DFT results

formula	space group	theory	result
α-ZnP2O6	C2/c	r²SCAN	mean Zn Bader volume 8.7 Å³; mean P Bader volume 2.8 Å³; mean O Bader volume 14.5 Å³
CaY6Se8	Fm-3m	r2SCAN+rVV10	mean Ca Bader volume 13.0 Å³; mean Y Bader volume 15.8 Å³; mean Se Bader volume 33.5 Å³
Ba2CaFeV2F14	C2/c	r2SCAN+U	mean Ba Bader volume 23.5 Å³; mean Ca Bader volume 11.4 Å³; mean Fe Bader volume 9.7 Å³; mean V Bader volume 7.7 Å³; mean F Bader volume 13.7 Å³
Sc6HfZr5	C2/m	r²SCAN	mean Sc Bader volume 15.7 Å³; mean Hf Bader volume 35.6 Å³; mean Zr Bader volume 30.8 Å³
Ba6Rh2Se	Pnnm	r²SCAN	mean Ba Bader volume 42.8 Å³; mean Rh Bader volume 47.1 Å³; mean Se Bader volume 43.9 Å³
Ba2Au3Ga	Pmm2	r²SCAN	mean Ba Bader volume 26.8 Å³; mean Au Bader volume 30.7 Å³; mean Ga Bader volume 23.4 Å³
Rb2SiTe2Se	C2/m	r2SCAN+rVV10	mean Rb Bader volume 30.6 Å³; mean Si Bader volume 13.2 Å³; mean Te Bader volume 55.9 Å³; mean Se Bader volume 41.1 Å³
Zr2CoRh	Pmc21	r²SCAN	mean Zr Bader volume 14.3 Å³; mean Co Bader volume 18.3 Å³; mean Rh Bader volume 22.1 Å³
CsPdNpSe3	Cmcm	r2SCAN+rVV10	mean Cs Bader volume 36.0 Å³; mean Pd Bader volume 20.4 Å³; mean Np Bader volume 19.8 Å³; mean Se Bader volume 31.9 Å³
Cs2YAgAt6	Fm-3m	r2SCAN+rVV10	mean Cs Bader volume 44.6 Å³; mean Y Bader volume 16.5 Å³; mean Ag Bader volume 20.9 Å³; mean At Bader volume 56.1 Å³
ZrSn2	P6222	r²SCAN	mean Zr Bader volume 16.9 Å³; mean Sn Bader volume 25.7 Å³
C5H3NOS	P21/c	r2SCAN+rVV10	mean C Bader volume 10.2 Å³; mean H Bader volume 5.0 Å³; mean O Bader volume 16.3 Å³; mean N Bader volume 23.2 Å³; mean S Bader volume 24.9 Å³